{"formula": "a-InGaZnO4 model prepared by cooling at 3 K/ps", "case": "O atom (neighbours Ga at 1.85 Å (which has 2 O), Zn at 2.00 Å (4 O), In at 2.20 Å (6 O), In at 2.36 Å (6 O); 3.06 Å from the defect) at an O vacancy holding one H (charge 0; as H on metal; the missing O was bonded to 2 In and 1 Ga; nearest metals Ga at 1.7 Å, In at 2.0 Å, In at 2.4 Å, Ga at 3.3 Å and Zn at 3.4 Å)", "xc": "HSE06 on r²SCAN geometries", "remark": "a learned potential made the glass; it may ionize in a larger cell; this form is never the stable one in HSE06", "net s spin on the atom (in its PAW sphere) [electrons]": 0.006, "net p spin on the atom (in its PAW sphere) [electrons]": 0.045}
{"formula": "amorphous Ga-Zn mixed oxide with a molar Ga-to-Zn ratio of 1:1", "case": "H atom (neighbours Zn at 1.69 Å (which has 3 O), Ga at 1.70 Å (3 O); nearest O at 2.59 and 2.82 Å) at an O vacancy holding one H (charge 0; as H on metal; the missing O was bonded to 2 Ga and 2 Zn; nearest metals Zn at 1.8 Å, Ga at 2.1 Å, Zn at 2.6 Å, Ga at 2.8 Å and Zn at 3.1 Å)", "xc": "LAK on r²SCAN geometries", "remark": "a learned potential made the glass; it may ionize in a larger cell; this form is never the stable one in HSE06", "net s spin on the atom (in its PAW sphere) [electrons]": 0.002}
{"formula": "a-InGaZnO (In:Ga:Zn = 3:2:1)", "case": "Ga atom (neighbours O at 1.92, 1.92, 1.93, 1.94 and 2.02 Å; nearest metal Zn at 3.11 Å; 4.55 Å from the defect) at an O vacancy with one H 2.8 Å away (charge 0; as H on metal; the missing O was bonded to 1 In, 1 Ga and 2 Zn; the metals nearest to the vacant site are Ga at 2.0 Å, In at 2.0 Å, Zn at 2.2 Å, Zn at 2.5 Å and In at 3.6 Å)", "xc": "HSE06 on r²SCAN geometries", "remark": "a learned potential made the glass; it may ionize in a larger cell; this form is never the stable one in HSE06", "net s spin on the atom (in its PAW sphere) [electrons]": 0.005, "net p spin on the atom (in its PAW sphere) [electrons]": 0.005, "net d spin on the atom (in its PAW sphere) [electrons]": 0.002}
{"formula": "a-InGaZnO (In:Ga:Zn = 1:4:1)", "case": "O atom (neighbours Ga at 1.85 Å (which has 4 O), Ga at 1.90 Å (3 O), In at 2.14 Å (6 O); 2.48 Å from the defect) at an O vacancy with one H 2.3 Å away (charge 0; as H on metal; the missing O was bonded to 1 In and 2 Ga; the metals nearest to the vacant site are Ga at 1.7 Å, Ga at 2.0 Å, In at 2.2 Å, Zn at 3.1 Å and Ga at 3.2 Å)", "xc": "HSE06 on r²SCAN geometries", "remark": "a learned potential made the glass; this form is never the stable one in HSE06", "net s spin on the atom (in its PAW sphere) [electrons]": 0.004, "net p spin on the atom (in its PAW sphere) [electrons]": 0.039}
{"formula": "amorphous In-Ga mixed oxide with a molar In-to-Ga ratio of 1:2", "case": "O atom (neighbours Ga at 1.86 Å (which has 4 O), Ga at 1.98 Å (4 O), In at 2.14 Å (6 O); 3.08 Å from the defect) at an O vacancy holding one H (charge 0; as H on metal; the missing O was bonded to 1 In and 2 Ga; nearest metals Ga at 1.7 Å, Ga at 1.9 Å, Ga at 3.0 Å, Ga at 3.2 Å and In at 3.3 Å)", "xc": "DFT-r2SCAN", "remark": "a learned potential made the glass; it may ionize in a larger cell; this form is never the stable one in HSE06", "net s spin on the atom (in its PAW sphere) [electrons]": 0.010, "net p spin on the atom (in its PAW sphere) [electrons]": 0.070}
{"formula": "a-InGaZnO (In:Ga:Zn = 2:1:3)", "case": "O atom (neighbours Zn at 2.00 Å (which has 4 O), In at 2.07 Å (4 O), In at 2.28 Å (6 O), In at 2.37 Å (5 O); 3.18 Å from the defect) at an O vacancy with one H 2.9 Å away (charge 0; as H on metal; the missing O was bonded to 3 In; the metals nearest to the vacant site are In at 2.1 Å, In at 2.5 Å, In at 2.6 Å, Ga at 2.7 Å and Ga at 3.1 Å)", "xc": "DFT-r2SCAN", "remark": "a learned potential made the glass; the structure isn't a minimum in HSE06; it may ionize in a larger cell; this form is never the stable one in HSE06", "net s spin on the atom (in its PAW sphere) [electrons]": 0.008, "net p spin on the atom (in its PAW sphere) [electrons]": 0.043}
{"formula": "a-InGaZnO (In:Ga:Zn = 1:1:2)", "case": "H atom (neighbours Ga at 1.90 Å (which has 4 O), Zn at 2.02 Å (4 O), In at 2.05 Å (3 O); nearest O at 2.50 and 2.64 Å) at an O vacancy holding one H (charge 0; as H on metal; the missing O was bonded to 1 In, 1 Ga and 2 Zn; nearest metals In at 1.6 Å, Zn at 2.3 Å, Zn at 2.4 Å, Ga at 2.4 Å and Ga at 3.5 Å)", "xc": "DFT-r2SCAN", "remark": "a learned potential made the glass; this form is never the stable one in HSE06", "net s spin on the atom (in its PAW sphere) [electrons]": 0.056}